{"compound": "Li2TiF6", "space_group": "P-31m", "method": "HSE06", "computed minimum direct band gap [eV]": 6.98}